DFT results

## rhombohedral Li8PoO6 (space group R-3, No. 148)
r²SCAN shifted to the HSE06 gap results
absorption threshold for vertical transitions at α = 1 μm⁻¹: 4.46 eV
calculated blueshift of the absorption onset from the bandgap: 0.15 eV
absorption threshold for vertical transitions at α = 10 μm⁻¹: 4.57 eV
absorption coefficient at 589 nm from direct transitions: 0.00 per μm
ideal solar cell efficiency η (thickness L = 0.5 μm, direct absorption): 0.0 %

## tetragonal LaBaF5 (space group P4/mmm, No. 123)
r²SCAN shifted to the HSE06 gap results
absorption threshold for vertical transitions at α = 1 μm⁻¹: 8.14 eV
calculated blueshift of the absorption onset from the bandgap: 0.05 eV
absorption threshold for vertical transitions at α = 10 μm⁻¹: 8.31 eV
absorption coefficient at 589 nm from direct transitions: 0.00 per μm
ideal solar cell efficiency η (thickness L = 0.5 μm, direct absorption): 0.0 %

## C7H6O4S (space group P21/c)
r²SCAN+rVV10 shifted to the HSE06 gap results
absorption threshold for vertical transitions at α = 1 μm⁻¹: 3.84 eV
calculated blueshift of the absorption onset from the bandgap: 0.02 eV
absorption threshold for vertical transitions at α = 10 μm⁻¹: 3.92 eV
absorption coefficient at 589 nm from direct transitions: 0.00 per μm
ideal solar cell efficiency η (thickness L = 0.5 μm, direct absorption): 0.2 %

## Gd3AuO6 (space group P-1)
r²SCAN shifted to the HSE06 gap results
absorption threshold for vertical transitions at α = 1 μm⁻¹: 3.66 eV
calculated blueshift of the absorption onset from the bandgap: 0.15 eV
absorption threshold for vertical transitions at α = 10 μm⁻¹: 4.11 eV
absorption coefficient at 589 nm from direct transitions: 0.00 per μm
ideal solar cell efficiency η (thickness L = 0.5 μm, direct absorption): 0.7 %

## rhombohedral YTlNa2Br6 (space group R3, No. 146)
r²SCAN shifted to the HSE06 gap+SOC results
absorption threshold for vertical transitions at α = 1 μm⁻¹: 4.54 eV
calculated blueshift of the absorption onset from the bandgap: 0.06 eV
absorption threshold for vertical transitions at α = 10 μm⁻¹: 4.59 eV
absorption coefficient at 589 nm from direct transitions: 0.00 per μm
ideal solar cell efficiency η (thickness L = 0.5 μm, direct absorption): 0.0 %

## trigonal ordered MgI0.5Cl1.5 (space group P-3m1, No. 164)
r²SCAN+rVV10 shifted to the HSE06 gap results
absorption threshold for vertical transitions at α = 1 μm⁻¹: 5.85 eV
calculated blueshift of the absorption onset from the bandgap: 0.09 eV
absorption threshold for vertical transitions at α = 10 μm⁻¹: 6.48 eV
absorption coefficient at 589 nm from direct transitions: 0.00 per μm
ideal solar cell efficiency η (thickness L = 0.5 μm, direct absorption): 0.0 %

## monoclinic C4H18B12 (space group C2/c, No. 15)
r²SCAN+rVV10 shifted to the HSE06 gap results
absorption threshold for vertical transitions at α = 1 μm⁻¹: 5.12 eV
calculated blueshift of the absorption onset from the bandgap: 0.07 eV
absorption threshold for vertical transitions at α = 10 μm⁻¹: 5.14 eV
absorption coefficient at 589 nm from direct transitions: 0.00 per μm
ideal solar cell efficiency η (thickness L = 0.5 μm, direct absorption): 0.0 %

## kotoite-type Cd3B2O6
r²SCAN shifted to the HSE06 gap results
absorption threshold for vertical transitions at α = 1 μm⁻¹: 4.54 eV
calculated blueshift of the absorption onset from the bandgap: 1.31 eV
absorption threshold for vertical transitions at α = 10 μm⁻¹: 5.69 eV
absorption coefficient at 589 nm from direct transitions: 0.00 per μm
ideal solar cell efficiency η (thickness L = 0.5 μm, direct absorption): 0.0 %

## monoclinic KCrSe2O8 (space group C2/m, No. 12)
r²SCAN shifted to the HSE06 gap results
absorption threshold for vertical transitions at α = 1 μm⁻¹: 4.91 eV
calculated blueshift of the absorption onset from the bandgap: 0.32 eV
absorption threshold for vertical transitions at α = 10 μm⁻¹: 6.26 eV
absorption coefficient at 589 nm from direct transitions: 0.00 per μm
ideal solar cell efficiency η (thickness L = 0.5 μm, direct absorption): 0.0 %

## tetragonal YOI (space group P4/nmm, No. 129)
r²SCAN shifted to the HSE06 gap+SOC results
absorption threshold for vertical transitions at α = 1 μm⁻¹: 4.85 eV
calculated blueshift of the absorption onset from the bandgap: 0.66 eV
absorption threshold for vertical transitions at α = 10 μm⁻¹: 5.16 eV
absorption coefficient at 589 nm from direct transitions: 0.00 per μm
ideal solar cell efficiency η (thickness L = 0.5 μm, direct absorption): 0.0 %

## monoclinic C5H6N2S (space group C2/c, No. 15)
r²SCAN+rVV10 shifted to the HSE06 gap results
absorption threshold for vertical transitions at α = 1 μm⁻¹: 3.55 eV
calculated blueshift of the absorption onset from the bandgap: 0.01 eV
absorption threshold for vertical transitions at α = 10 μm⁻¹: 3.59 eV
absorption coefficient at 589 nm from direct transitions: 0.00 per μm
ideal solar cell efficiency η (thickness L = 0.5 μm, direct absorption): 1.1 %

## SmHCl2 (space group R3m)
r²SCAN+rVV10 shifted to the HSE06 gap results
remark: 4f levels left out
absorption threshold for vertical transitions at α = 1 μm⁻¹: 5.32 eV
calculated blueshift of the absorption onset from the bandgap: 0.00 eV
absorption threshold for vertical transitions at α = 10 μm⁻¹: 5.44 eV
absorption coefficient at 589 nm from direct transitions: 0.00 per μm
ideal solar cell efficiency η (thickness L = 0.5 μm, direct absorption): 0.0 %

## AgVTeO5 (space group P21/c)
r²SCAN shifted to the HSE06 gap results
absorption threshold for vertical transitions at α = 1 μm⁻¹: 3.98 eV
calculated blueshift of the absorption onset from the bandgap: 0.15 eV
absorption threshold for vertical transitions at α = 10 μm⁻¹: 4.15 eV
absorption coefficient at 589 nm from direct transitions: 0.00 per μm
ideal solar cell efficiency η (thickness L = 0.5 μm, direct absorption): 0.0 %

## monoclinic AuCs6H5 (space group C2/m, No. 12)
r²SCAN+rVV10 shifted to the HSE06 gap results
absorption threshold for vertical transitions at α = 1 μm⁻¹: 2.90 eV
calculated blueshift of the absorption onset from the bandgap: 0.01 eV
absorption threshold for vertical transitions at α = 10 μm⁻¹: 3.49 eV
absorption coefficient at 589 nm from direct transitions: 0.00 per μm
ideal solar cell efficiency η (thickness L = 0.5 μm, direct absorption): 5.8 %

## hexagonal LuK3Si2O7 (space group P6_3/mmc, No. 194)
r²SCAN shifted to the HSE06 gap results
absorption threshold for vertical transitions at α = 1 μm⁻¹: 6.05 eV
calculated blueshift of the absorption onset from the bandgap: 0.84 eV
absorption threshold for vertical transitions at α = 10 μm⁻¹: 7.93 eV
absorption coefficient at 589 nm from direct transitions: 0.00 per μm
ideal solar cell efficiency η (thickness L = 0.5 μm, direct absorption): 0.0 %

## Li4AlNbO6 (space group C2)
r²SCAN shifted to the HSE06 gap results
absorption threshold for vertical transitions at α = 1 μm⁻¹: 5.44 eV
calculated blueshift of the absorption onset from the bandgap: 0.09 eV
absorption threshold for vertical transitions at α = 10 μm⁻¹: 5.64 eV
absorption coefficient at 589 nm from direct transitions: 0.00 per μm
ideal solar cell efficiency η (thickness L = 0.5 μm, direct absorption): 0.0 %

## triclinic C10H7F2MnO2 (space group P-1, No. 2)
r²SCAN+rVV10 shifted to the HSE06 gap results
absorption threshold for vertical transitions at α = 1 μm⁻¹: 4.81 eV
calculated blueshift of the absorption onset from the bandgap: 0.14 eV
absorption threshold for vertical transitions at α = 10 μm⁻¹: 5.62 eV
absorption coefficient at 589 nm from direct transitions: 0.00 per μm
ideal solar cell efficiency η (thickness L = 0.5 μm, direct absorption): 0.0 %

## orthorhombic MgB2O4 (space group Pbcn, No. 60)
r²SCAN shifted to the HSE06 gap results
absorption threshold for vertical transitions at α = 1 μm⁻¹: 7.47 eV
calculated blueshift of the absorption onset from the bandgap: 0.44 eV
absorption threshold for vertical transitions at α = 10 μm⁻¹: 8.48 eV
absorption coefficient at 589 nm from direct transitions: 0.00 per μm
ideal solar cell efficiency η (thickness L = 0.5 μm, direct absorption): 0.0 %

## TlY(AsO4)2 (space group I-4m2)
r²SCAN shifted to the HSE06 gap results
absorption threshold for vertical transitions at α = 1 μm⁻¹: 3.86 eV
calculated blueshift of the absorption onset from the bandgap: 0.55 eV
absorption threshold for vertical transitions at α = 10 μm⁻¹: 4.30 eV
absorption coefficient at 589 nm from direct transitions: 0.00 per μm
ideal solar cell efficiency η (thickness L = 0.5 μm, direct absorption): 0.2 %

## KBaSbO4 (space group I4mm)
r²SCAN shifted to the HSE06 gap results
absorption threshold for vertical transitions at α = 1 μm⁻¹: 4.37 eV
calculated blueshift of the absorption onset from the bandgap: 0.55 eV
absorption threshold for vertical transitions at α = 10 μm⁻¹: 4.85 eV
absorption coefficient at 589 nm from direct transitions: 0.00 per μm
ideal solar cell efficiency η (thickness L = 0.5 μm, direct absorption): 0.0 %

## monoclinic YAs3O9 (space group Cc, No. 9)
r²SCAN shifted to the HSE06 gap results
absorption threshold for vertical transitions at α = 1 μm⁻¹: 5.88 eV
calculated blueshift of the absorption onset from the bandgap: 0.42 eV
absorption threshold for vertical transitions at α = 10 μm⁻¹: 6.38 eV
absorption coefficient at 589 nm from direct transitions: 0.00 per μm
ideal solar cell efficiency η (thickness L = 0.5 μm, direct absorption): 0.0 %

## monoclinic C14H9BrOS (space group P2_1, No. 4)
r²SCAN+rVV10 shifted to the HSE06 gap results
absorption threshold for vertical transitions at α = 1 μm⁻¹: 4.18 eV
calculated blueshift of the absorption onset from the bandgap: 0.10 eV
absorption threshold for vertical transitions at α = 10 μm⁻¹: 4.37 eV
absorption coefficient at 589 nm from direct transitions: 0.00 per μm
ideal solar cell efficiency η (thickness L = 0.5 μm, direct absorption): 0.0 %

## YTaON2 (space group P1)
r²SCAN shifted to the HSE06 gap results
absorption threshold for vertical transitions at α = 1 μm⁻¹: 3.10 eV
calculated blueshift of the absorption onset from the bandgap: 0.19 eV
absorption threshold for vertical transitions at α = 10 μm⁻¹: 3.33 eV
absorption coefficient at 589 nm from direct transitions: 0.00 per μm
ideal solar cell efficiency η (thickness L = 0.5 μm, direct absorption): 3.6 %

## rhombohedral ScMg2SbO6 (space group R3, No. 146)
r²SCAN shifted to the HSE06 gap results
absorption threshold for vertical transitions at α = 1 μm⁻¹: 5.79 eV
calculated blueshift of the absorption onset from the bandgap: 0.08 eV
absorption threshold for vertical transitions at α = 10 μm⁻¹: 6.09 eV
absorption coefficient at 589 nm from direct transitions: 0.00 per μm
ideal solar cell efficiency η (thickness L = 0.5 μm, direct absorption): 0.0 %

## triclinic C8H14O8 (space group P-1, No. 2)
r²SCAN+rVV10 shifted to the HSE06 gap results
absorption threshold for vertical transitions at α = 1 μm⁻¹: 6.88 eV
calculated blueshift of the absorption onset from the bandgap: 0.04 eV
absorption threshold for vertical transitions at α = 10 μm⁻¹: 7.47 eV
absorption coefficient at 589 nm from direct transitions: 0.00 per μm
ideal solar cell efficiency η (thickness L = 0.5 μm, direct absorption): 0.0 %

## monoclinic Ra2CaB2O6 (space group C2/m, No. 12)
r²SCAN shifted to the HSE06 gap results
absorption threshold for vertical transitions at α = 1 μm⁻¹: 6.37 eV
calculated blueshift of the absorption onset from the bandgap: 0.56 eV
absorption threshold for vertical transitions at α = 10 μm⁻¹: 7.30 eV
absorption coefficient at 589 nm from direct transitions: 0.00 per μm
ideal solar cell efficiency η (thickness L = 0.5 μm, direct absorption): 0.0 %

## monoclinic Al3AcCaO7 (space group P2_1, No. 4)
r²SCAN shifted to the HSE06 gap results
absorption threshold for vertical transitions at α = 1 μm⁻¹: 5.95 eV
calculated blueshift of the absorption onset from the bandgap: 0.25 eV
absorption threshold for vertical transitions at α = 10 μm⁻¹: 7.04 eV
absorption coefficient at 589 nm from direct transitions: 0.00 per μm
ideal solar cell efficiency η (thickness L = 0.5 μm, direct absorption): 0.0 %

## monoclinic C3H9AlCl3P (space group P2_1/m, No. 11)
r²SCAN+rVV10 shifted to the HSE06 gap results
absorption threshold for vertical transitions at α = 1 μm⁻¹: 7.16 eV
calculated blueshift of the absorption onset from the bandgap: 0.37 eV
absorption threshold for vertical transitions at α = 10 μm⁻¹: 7.18 eV
absorption coefficient at 589 nm from direct transitions: 0.00 per μm
ideal solar cell efficiency η (thickness L = 0.5 μm, direct absorption): 0.0 %

## trigonal HfP2O6F2 (space group P-3m1, No. 164)
r²SCAN+rVV10 shifted to the HSE06 gap results
absorption threshold for vertical transitions at α = 1 μm⁻¹: 7.41 eV
calculated blueshift of the absorption onset from the bandgap: 0.69 eV
absorption threshold for vertical transitions at α = 10 μm⁻¹: 7.69 eV
absorption coefficient at 589 nm from direct transitions: 0.00 per μm
ideal solar cell efficiency η (thickness L = 0.5 μm, direct absorption): 0.0 %

## CsCrP2Se2S5 (space group C2)
r²SCAN+rVV10 shifted to the HSE06 gap results
absorption threshold for vertical transitions at α = 1 μm⁻¹: 2.89 eV
calculated blueshift of the absorption onset from the bandgap: 0.08 eV
absorption threshold for vertical transitions at α = 10 μm⁻¹: 3.32 eV
absorption coefficient at 589 nm from direct transitions: 0.00 per μm
ideal solar cell efficiency η (thickness L = 0.5 μm, direct absorption): 5.7 %

## C8H24Cl4N2Pd (space group P42/mnm)
r²SCAN+rVV10 shifted to the HSE06 gap results
absorption threshold for vertical transitions at α = 1 μm⁻¹: 4.58 eV
calculated blueshift of the absorption onset from the bandgap: 1.13 eV
absorption threshold for vertical transitions at α = 10 μm⁻¹: 4.69 eV
absorption coefficient at 589 nm from direct transitions: 0.00 per μm
ideal solar cell efficiency η (thickness L = 0.5 μm, direct absorption): 0.2 %

## tetragonal TiK4S4 (space group P4_2/nmc, No. 137)
r²SCAN+rVV10 shifted to the HSE06 gap results
absorption threshold for vertical transitions at α = 1 μm⁻¹: 3.87 eV
calculated blueshift of the absorption onset from the bandgap: 0.13 eV
absorption threshold for vertical transitions at α = 10 μm⁻¹: 3.93 eV
absorption coefficient at 589 nm from direct transitions: 0.00 per μm
ideal solar cell efficiency η (thickness L = 0.5 μm, direct absorption): 0.1 %